First-principles data

| formula | space group | system | functional | result |
|---|---|---|---|---|
| TaRu7 | P-6m2, #187 | (0001) facet | r2SCAN | surface energy 2.60 J/m2 |
| Cs3GeTe3 | C2/c, #15 | - | HSE06 | calculated smallest direct band-gap energy Eg,dir 1.94 eV; calculated fundamental gap including spin–orbit effects 1.80 eV |